Calculated properties

With PBEsol on r2SCAN+rVV10 geometries, we obtain for a (001) slab in vacuum with 6 cation layers cleaved from bulk α-PbO₂-type TiO₂ (space group Pbcn) (indexed on a 4.5 × 5.5 × 4.9 Å cell, 2×1 cell, with 5 H2O taken up on each face per 50 Å² cell) (remark: the same calculation in r2SCAN+rVV10 missed its lab check) a surface formation energy (mean of both faces, relative to the crystal and free H2O at 0 K) of -0.6 J/m2 and an adsorption energy per H₂O relative to the bare film (negative if favorable) of -1.103 eV. With PBEsol on r2SCAN geometries, we obtain for the N recoil in gallium mononitride in No. 186 (wurtzite structure, bonded to 4 Ga, 192-atom cell at 0 K, kicked about 3° off [10-10], 59° from pointing at a bonded neighbour, on a line that passes 0.5 Å from the Ga atom 3.7 Å ahead, one trajectory after a recoil of 20.6 eV) (remark: not checked against measurements) a stored energy of the relaxed damage of 7.40 eV. With PBE0-D3(BJ)/SMD//B3LYP-D4, we obtain for the aqueous cleavage of the Si-C bond of Si(OSiH3)2(OH)-CH3 (a cluster model of a low-k organosilicate) by NH2O⁻ (3 further explicit waters, etchant at 1 mol/L, associative path) (remark: this method missed its lab check; B3LYP-D4 and ωB97M-V disagree, so the saddle may be misplaced) a ΔG‡(25 °C, largest rise from reactants or any earlier minimum) of 151.8 kJ mol⁻¹ and a log10(k_Eyring/s⁻¹) per bond at 25 °C with 1 mol/L etchant of -13.8. Calculations on a Pd-on-Zn substitution in ordered Mg₀.₅Zn₀.₅Se in No. 115 (an ordered alloy) with HSE06 yield a ZPL position for hole capture by a center of charge -1 of 1.55 eV, a structural relaxation energy after a defect of charge -1 captures a hole of 0.34 eV, an avg. phonon energy (h⁺ capture at q = -1) of 27 meV, a Huang–Rhys factor S (lower bound, hole capture, q = -1) of 12.4, a classical barrier for nonradiative hole capture in charge state -1 of 1.09 eV and an emission peak energy for radiative hole capture in charge state -1 of 1.22 eV. With optB88-vdW//rev-vdW-DF2, we obtain for H₂O on the (110) surface of molybdenum precovered with 4.5 N(CH₃)₂ species per nm² (1.12 nm² cell) (remark: the same calculation in rev-vdW-DF2 missed its lab check on clean surfaces; it binds differently on the clean surface) a ΔΔE_ads vs. clean surface (positive = weaker binding) of 0.39 eV. Calculations on the band of the rock of CH3 bonded to Si (mixed with the antisymmetric Si-C stretch of CH3 bonded to Si; the 2nd highest in wavenumber of 3 such; 2 modes per cell) at the reacting site after the step O-H* + SiMe3(NMe2) → O-SiMe3* + HNMe2 on bixbyite Y₂O₃(111) hydroxylated to 3.1 bridging OH groups per nm² (1.9 nm² cell) with rev-vdW-DF2 (remark: such values missed their lab check in r2SCAN+rVV10; the product may have lower forms) yield a harmonic vibrational frequency (intensity-weighted average) of 727 1/cm. With PBEsol ΔSCF on r2SCAN+rVV10 geometries, we obtain for a Co atom (bonded to 4 C and Co, and to Si of the surface) of intact adsorbed Co2(CO)8 on (111)-oriented CoSi₂ with a bare surface ending in the atomic planes Si, Co, Si (coverage 0.91 per nm²) (remark: its lab check passed, but had no case like this; its calibration, in a metal, may not carry over; at best metastable, as a reacted form is lower; less sure for a transition metal in a compound) a Co 2p3/2 core-level binding energy relative to EF (calibrated against one experimental peak) of 780.34 eV. Calculations on Si–Sb bond cleavage in SiF₃–SbH₂ (cluster model of Sb-doped Si) by aqueous HF₂⁻ (3 further explicit waters, etchant at 1 mol/L, associative path) with ωB97M-V/C-PCM//B3LYP-D4 (remark: this method missed its lab check) yield a ΔG(TS4) vs. separated reactants (H transfer, 25 °C) of -26.0 kJ mol⁻¹ and a free energy of the product complex with respect to the isolated reactants at 25 °C of -123.5 kJ mol⁻¹. With r2SCAN+rVV10 with HSE06 band edges, we obtain for a Re-on-Al substitution in ordered In₀.₇₅Al₀.₂₅As in No. 215 (an ordered alloy) (remark: a charge may not be stable) a max. stable charge state q of 2 e. With PBEsol, we obtain for adsorbed H* on the (110) facet of ruthenium monoaluminide in No. 221 (unreconstructed, with the step along [1-11], on the vicinal (5 4 -1) surface with terraces 10.9 Å wide, one H per 10.3 Å of step, with H in the terrace's middle, bonded to 2 Ru of the terrace) a height relative to the unrelaxed terrace of 0.95 Å, a shortest H-Ru interatomic distance, lower of 2 distinct values of 1.79 Å and a distance from hydrogen to the closest ruthenium atom (greater of 2 distinct values) of 1.80 Å. Calculations on the aqueous cleavage of the Si-O bond of Si(OH)2-O in the ring Si(OH)2O(SiH2O)3 (a cluster model of SiO2) by OH⁻ with N(CH3)4⁺ (3 further explicit waters, etchant at 1 mol/L, its parts already together, associative path) with r2SCAN-D4/SMD//B3LYP-D4 (remark: this method missed its lab check) yield a ΔG‡(25 °C, largest rise from reactants or any earlier minimum) of 52.7 kJ mol⁻¹ and a log10 of the reaction rate per bond in 1/s from the Eyring equation at 25 °C with the preassociated etchant complex at 1 M of 3.6. With LAK on r2SCAN geometries, we obtain for an O atom (bonded to 4 Zn; 3.09 Å from the defect) at interstitial H (charge -1; as a hydroxyl; nearest metals Zn at 2.4 Å, Zn at 2.6 Å, Zn at 2.7 Å, Zn at 2.9 Å and Zn at 3.0 Å) in non-crystalline In-Zn oxide of metal composition In:Zn = 1:5 (remark: such values missed their lab check; a learned potential made the glass; it may ionize in a larger cell; metals trap two of the electrons, and in HSE06 such forms are almost never as stable as charge +1) an electric quadrupole coupling constant C_Q of the O-17 nucleus of -2.10 MHz. Calculations on a S-on-O substitution in monoclinic hafnium dioxide (charge +4, on the O site with 3 Hf at 2.04 to 2.14 Å, atom: S with 2 O at 1.63 to 1.68 Å and 4 Hf at 2.51 to 3.25 Å, part of the defect) with PBEsol ΔSCF on r2SCAN geometries (remark: such values missed their lab check, which had only other elements; metastable, as the same atoms form a lower defect) yield a S 2p binding energy minus that of sulfur substituting for oxygen in charge state 0 of 5.66 eV. Calculations on gaseous Ru(vtms)(CO)3 (name: tricarbonyl(vinyltrimethylsilane)ruthenium) with binary-encounter-Bethe (BEB) theory on G0W0 levels//ωB97X-D3(BJ) (remark: not checked against measurements) yield a maximum total electron ionization cross section σ_max of 33.7 Å² and an electron impact energy at maximum σ_ion of 76 eV. With r2SCAN+rVV10 on rev-vdW-DF2 geometries, we obtain for an ordered monolayer of the carboxylic acid C7H5F9O2 (R-COOH → RCOO* + ½ H2, R = 1H,1H,2H,2H-perfluorohexyl) on bare Au(111) (2.29 molecules per nm², 1 per cell) (remark: this kind of calculation missed its lab check; such changes were mostly too negative; without the herringbone reconstruction) a work function difference (coated minus uncoated) of 0.67 eV. Calculations on an added F atom (bonded to 2 Ga at 1.84 to 2.03 Å with an angle of 136°; 1.7 Å into the amorphous InGa3Zn2O8 from the interface) at an O vacancy with added 2 F (charge 0; 1.4 Å into the amorphous InGa3Zn2O8 from the interface) in a stack of a-HfO₂ on a-InGa₃Zn₂O₈ with PBEsol ΔSCF on HSE06 geometries (remark: atoms' shifts narrowly missed their lab check; one small model of the interface; includes a wider rearrangement of the stack) yield a F 1s BE vs. amorphous InGa₃Zn₂O₈ VBM (calibrated to one measured line) of 683.74 eV. With r2SCAN ΔSCF, we obtain for Nb on Ti's site in tetragonal SrTiO3 in I4/mcm (charge +1, atom: O with 1 Nb at 1.96 Å, 1 Ti at 2.01 Å and 4 Sr at 2.67 to 2.94 Å, 2.0 Å from the defect) (remark: such values missed their lab check) an O 1s BE shift referenced to the same crystallographic site in the pristine host of 0.32 eV, an O 1s binding energy minus its site-averaged value in the defect-free lattice of 0.32 eV, an initial-state contribution to the O 1s core-level shift relative to the same site in the perfect crystal of 0.26 eV and a final-state contribution to the O 1s core-level shift relative to the same site in the perfect crystal of 0.06 eV. With ωB97M-V/SMD//B3LYP-D4 with no outer waters, we obtain for aqueous [TiF(OH)(H2O)4]⁺ (octahedral, doublet) an E_HOMO of -8.423 eV, a LUMO energy level (E_LUMO, potentially a diffuse state) of 0.434 eV, a ΔE_solv (continuum model) of -330.4 kJ mol⁻¹ and a magnitude of the dipole moment with the center of mass as origin of 5.19 D. Calculations on Mg randomly substituted for Al in copper dialuminide in No. 140 (11.9 per 100 lattice sites, or 18% of the Al sites) with PBEsol yield a typical Mg–Mg NN distance of 3.07 Å, a typical distance d(Mg–Cu) to the closest Cu atom of 2.63 Å, a typical distance d(Mg–Al) to the closest Al atom of 2.87 Å, a typical Cu–Cu NN distance of 2.40 Å, a typical distance d(Cu–Al) to the closest Al atom of 2.52 Å and a typical Al–Al NN distance of 2.73 Å. Calculations on an H atom (neighbours Zn at 1.68 Å (which has 3 O), Zn at 1.70 Å (3 O); nearest O at 2.52 and 2.62 Å) at an O vacancy with one H 3.4 Å away (charge 0; as H on metal; the missing O was bonded to 1 Ga and 3 Zn; the metals nearest to the vacant site are Ga at 1.6 Å, Zn at 1.9 Å, Zn at 2.4 Å, Zn at 2.5 Å and Zn at 3.3 Å) in non-crystalline Ga-Zn oxide of metal composition Ga:Zn = 1:5 with HSE06 on r2SCAN geometries (remark: a learned potential made the glass; the structure isn't a minimum in HSE06; this form is never the stable one in HSE06) yield a s-channel spin population in the atom's projector augmented-wave sphere of 0.001 electrons. With DD-PBE0 on r2SCAN geometries, we obtain for interstitially incorporated Ta in amorphous SiO₂ (charge +1, Fermi level at mid-gap, mean over cells' lowest sites) (remark: not checked against measurements; a learned potential made the glass) a solution energy relative to an isolated Ta atom of -4.23 eV. With HSE06 ΔSCF on r2SCAN+rVV10 geometries, we obtain for a C atom (in a molecule with no bond to the surface; bonded to 3 H and N; C-N 1.46 Å) of intact adsorbed Sn(NMe2)4 on α-cristobalite SiO2(101) with 2.4 OSiMe3 and 2.4 OH per nm² (coverage 0.61 per nm²) (remark: not checked against measurements; one of several forms of this termination; at best metastable, as a reacted form is lower) a C 1s XPS peak shift in binding energy, referenced to the C site bonded to 3 H and N in the gas-phase TDMASn precursor of -1.22 eV. With r2SCAN-D4//ωB97X-D3(BJ) (ωB97X-V for some structures), we obtain for the metathesis reaction W(CH₃)₆ + BH₃ → WH(CH₃)₅ + BH₂CH₃ in the gas phase (remark: not checked against measurements) a ΔH‡ (298 K, singlet path, vs. separated reactants) of -10.0 kJ mol⁻¹. With LAK on r2SCAN geometries, we obtain for an O atom (bonded to 4 Zn; 2.78 Å from the defect) at an O vacancy with one H 4.0 Å away (charge -1; as H on metal; the missing O was bonded to 1 In, 1 Ga and 1 Zn; the metals nearest to the vacant site are Ga at 1.4 Å, In at 1.7 Å, Zn at 2.2 Å, Zn at 3.3 Å and In at 3.5 Å) in InGaZnO₄ with an amorphous structure (remark: such values missed their lab check; a learned potential made the glass; metals trap two of the electrons, and in HSE06 such forms are almost never as stable as charge +1) an electric quadrupole coupling constant C_Q of the O-17 nucleus of 2.50 MHz. Calculations on the reaction H₃PO₄(aq) + In(OH)₂(OInF₂(H₂O))(H₂O)(aq) → P(O)(OH)₂(OInF₂(H₂O))(aq) + In(OH)₃(H₂O)(aq) (undissociated molecules at 1 mol/L in pure water, no explicit solvent) with r2SCAN-D4/SMD//B3LYP-D4 (remark: checked against only a few measurements) yield a free-energy change ΔG from reactants to products at 25 °C of 8.1 kJ mol⁻¹. With ωB97X-D3(BJ), we obtain for the transition state of the gas-phase ligand exchange SiHCl3 + Si(CH3)3(N(CH3)2) → SiHCl2N(CH3)2 + SiCl(CH3)3 (singlet path) a r_Si–Cl (breaking bond) of 2.43 Å, a Mayer bond index of the breaking Si···Cl bond of 0.52, a r_Si–N (breaking bond) of 2.09 Å, a Mayer bond index of the breaking Si···N bond of 0.58, a r(Si–N) for the bond being formed of 1.83 Å and a Mayer bond order of the forming Si-N bond of 0.85. With r2SCAN, we obtain for the Sc–Sr complex (Sc(Hf)–Sr(Hf)) in ordered Hf₀.₅Zr₀.₅O₂ in No. 7 (polar orthorhombic phase, Hf and Zr in alternate (001) planes, charge -1) (remark: such values missed their lab check) an initial-state chemical shift of the oxygen 1s binding energy for one atom 1.5 Å from the centre of the defect, referenced to the perfect lattice of 2.80 eV, an initial-state chemical shift of the oxygen 1s binding energy for one atom 1.8 Å from the centre of the defect, referenced to the perfect lattice of -0.12 eV, an initial-state chemical shift of the oxygen 1s binding energy for one atom 2.2 Å from the centre of the defect, referenced to the perfect lattice of -0.23 eV, an oxygen 1s initial-state core-level shift (CLS) in binding energy with respect to the pristine crystal, for the one atom with the lower value among 2 inequivalent types 2.8 Å from the center of the defect of -0.57 eV, an initial-state O 1s core-level binding energy shift relative to the pristine crystal for an atom 2.8 Å from the defect center (higher value of 2 inequivalent site types at that distance) of 2.60 eV and an initial-state chemical shift of the oxygen 1s binding energy for one atom 2.9 Å from the centre of the defect, referenced to the perfect lattice of -0.46 eV. Calculations on diffusion of the pair of substitutional P and a vacancy on Al sites along the Σ5 (310)[001] symmetric tilt grain boundary in CsCl-type RhAl with PBEsol (remark: not checked against measurements; a path might leave an antisite behind) yield an Em along [1-30] of 3.62 eV, a lowest activation energy for migration along the boundary minus that in the bulk of -0.77 eV and a migration barrier in the easiest direction minus the bulk's, plus the segregation energy of -2.20 eV. With ωB97M-V//ωB97X-D3(BJ), we obtain for the gas-phase ion-pair formation e⁻ + CrCpF → CrF⁺ + Cp⁻ + e⁻ (remark: not checked against measurements) a 0 K thermochemical limit for the reaction of 9.41 eV. Calculations on thermal ALD of RuSi on Ru/Si-terminated CsCl-type RuSi(110) from Ru(Me-amd)2(CO)2, then SiH3N(CH3)2 (doses: 10 Pa for 2 s then 100 Pa for 10 s, with 5 s purges, Me-amd: N,N'-dimethylacetamidinate) with a mean-field microkinetic model on r2SCAN+rVV10//rev-vdW-DF2 (worse than guessing on published processes) (remark: this model missed its lab check; growth from the precursor alone may be false; the model has no sink for the precursor's carbon, so any that stays limits growth; no growth of RuSi, with solid Si3N4 favoured; that may be false, as this functional puts deposition too far uphill) yield a net Ru deposition per ALD cycle at 100 °C of 0.0065 atoms/nm² and a net Si deposition per ALD cycle at 200 °C of 0.0054 atoms/nm². Calculations on interstitial B in the Cu(100) subsurface (1.7 B atoms/nm², most stable site 2.15 to 4.3 Å deep) with rev-vdW-DF2 (remark: this method missed its lab check on pure metals) yield a ΔE_abs for BH₃(g) → B(abs) + 3/2 H₂(g) (negative if exothermic) of 0.50 eV and a ΔE vs. B(ads) of 0.60 eV. With r2SCAN molecular dynamics, we obtain for the recoil ejection of H from the surface of hydrogen-terminated silicon (100)-(2×1) with singly capped dimer atoms, modified by adding 3.4 × 10¹⁴ cm⁻² of HF (kick along the outward normal to the H atom, which has 1 H-Si bond to the surface and lies 1.92 Å below the highest atom, 1.18 nm² cell at 0 K) (remark: not checked against measurements) an outward E_kin of H after escape (estimate for 3.707 eV recoil) of 0.10 eV and an outward E_kin of H after escape (estimate for 5.207 eV recoil) of 1.64 eV.